Computed values

* Gd3PuB24 (space group P4/mmm): r²SCAN mean Bader charge (Gd) 1.83 e, mean Bader charge (Pu) 1.61 e, mean Bader charge (B) -0.30 e
* LaBiZnFeO6 (space group Pc): r²SCAN+U mean Bader charge (La) 2.18 e, mean Bader charge (Bi) 2.13 e, mean Bader charge (Zn) 1.29 e, mean Bader charge (Fe) 1.87 e, mean Bader charge (O) -1.25 e
* Ti2NbRu (space group P4/mmm): r²SCAN mean Bader charge (Ti) 1.15 e, mean Bader charge (Nb) -0.63 e, mean Bader charge (Ru) -1.68 e
* Sr3Au (space group Cmcm): r²SCAN+rVV10 mean Bader charge (Sr) 0.81 e, mean Bader charge (Au) -2.42 e
* Na3Sc3ZrS8 (space group R-3m): r²SCAN mean Bader charge (Na) 0.87 e, mean Bader charge (Sc) 1.89 e, mean Bader charge (Zr) 2.23 e, mean Bader charge (S) -1.31 e
* LaY3B24 (space group Cmmm): r²SCAN mean Bader charge (La) 1.77 e, mean Bader charge (Y) 1.93 e, mean Bader charge (B) -0.31 e
* Mg2FeO4 (space group Fd-3m): r²SCAN+U mean Bader charge (Mg) 1.75 e, mean Bader charge (Fe) 1.89 e, mean Bader charge (O) -1.35 e
* Rh2InTe (space group P21/c): r²SCAN mean Bader charge (Rh) -0.44 e, mean Bader charge (In) 0.63 e, mean Bader charge (Te) 0.25 e
* NdAg2In (space group Fm-3m): r²SCAN mean Bader charge (Nd) 1.47 e, mean Bader charge (Ag) -0.67 e, mean Bader charge (In) -0.13 e
* YScCr2B8 (space group P2/m): r²SCAN mean Bader charge (Y) 1.74 e, mean Bader charge (Sc) 1.70 e, mean Bader charge (Cr) 0.89 e, mean Bader charge (B) -0.65 e
* K5AgI4 (space group I4/mmm): r²SCAN+rVV10 mean Bader charge (K) 0.82 e, mean Bader charge (Ag) -0.76 e, mean Bader charge (I) -0.83 e
* Rb2Zn3BeF12 (space group R-3m): r²SCAN mean Bader charge (Rb) 0.94 e, mean Bader charge (Zn) 1.68 e, mean Bader charge (Be) 1.81 e, mean Bader charge (F) -0.73 e
* C8H8N4S (space group P-1): r²SCAN+rVV10 mean Bader charge (C) 0.19 e, mean Bader charge (H) 0.22 e, mean Bader charge (N) -0.81 e, mean Bader charge (S) -0.01 e
* BaV2O2F8 (space group P-1): r²SCAN+rVV10 mean Bader charge (Ba) 1.79 e, mean Bader charge (V) 2.45 e, mean Bader charge (O) -0.69 e, mean Bader charge (F) -0.66 e
* CaCuP (space group I4_1md): r²SCAN mean Bader charge (Ca) 1.43 e, mean Bader charge (Cu) -0.12 e, mean Bader charge (P) -1.31 e
* ZnIn4Ga5 (space group C2): r²SCAN mean Bader charge (Zn) -0.02 e, mean Bader charge (In) 0.23 e, mean Bader charge (Ga) -0.18 e
* YMg2Pd4In (space group R-3m): r²SCAN mean Bader charge (Y) 1.70 e, mean Bader charge (Mg) 1.57 e, mean Bader charge (Pd) -1.31 e, mean Bader charge (In) 0.41 e
* ScPd3Zn2 (space group Cmmm): r²SCAN mean Bader charge (Sc) 1.62 e, mean Bader charge (Pd) -0.73 e, mean Bader charge (Zn) 0.28 e
* AmP3O9 (space group C222_1): r²SCAN mean Bader charge (Am) 2.34 e, mean Bader charge (P) 3.89 e, mean Bader charge (O) -1.56 e
* Ca3InO (space group Pm-3m): r²SCAN mean Bader charge (Ca) 1.34 e, mean Bader charge (In) -2.43 e, mean Bader charge (O) -1.58 e
* NaPb2PuBr8 (space group P-1): r²SCAN+U mean Bader charge (Na) 0.89 e, mean Bader charge (Pb) 1.24 e, mean Bader charge (Pu) 1.97 e, mean Bader charge (Br) -0.67 e
* SrCoGa4 (space group Pmma): r²SCAN mean Bader charge (Sr) 1.32 e, mean Bader charge (Co) -0.65 e, mean Bader charge (Ga) -0.17 e
* SrCI (space group C2/m): r²SCAN+rVV10 mean Bader charge (Sr) 1.56 e, mean Bader charge (C) -0.80 e, mean Bader charge (I) -0.76 e
* SrPdCd2 (space group Cmcm): r²SCAN mean Bader charge (Sr) 1.35 e, mean Bader charge (Pd) -0.94 e, mean Bader charge (Cd) -0.21 e
* Sr3Fe2(SeO3)6 (space group R-3c): r²SCAN+U mean Bader charge (Sr) 1.71 e, mean Bader charge (Fe) 2.00 e, mean Bader charge (Se) 2.04 e, mean Bader charge (O) -1.19 e
* CsZnSbTe3 (space group Cmcm): r²SCAN+rVV10 mean Bader charge (Cs) 0.77 e, mean Bader charge (Zn) 0.54 e, mean Bader charge (Sb) 0.71 e, mean Bader charge (Te) -0.67 e
* Ba6PdP2 (space group C2/m): r²SCAN+rVV10 mean Bader charge (Ba) 0.98 e, mean Bader charge (Pd) -1.59 e, mean Bader charge (P) -1.90 e
* C18H18N4O4 (space group P-1): r²SCAN+rVV10 mean Bader charge (C) 0.15 e, mean Bader charge (H) 0.06 e, mean Bader charge (O) -0.50 e, mean Bader charge (N) -0.44 e
* SrLa2Ge6 (space group P6/mmm): r²SCAN mean Bader charge (Sr) 1.38 e, mean Bader charge (La) 1.49 e, mean Bader charge (Ge) -0.73 e
* MgPt2Cu (space group P4/mmm): r²SCAN mean Bader charge (Mg) 1.64 e, mean Bader charge (Pt) -0.92 e, mean Bader charge (Cu) 0.19 e
* C10H14N2O4 (space group P-1): r²SCAN+rVV10 mean Bader charge (C) 0.47 e, mean Bader charge (H) 0.20 e, mean Bader charge (O) -1.21 e, mean Bader charge (N) -1.29 e
* Cu2Si (space group Immm): r²SCAN mean Bader charge (Cu) -0.02 e, mean Bader charge (Si) 0.04 e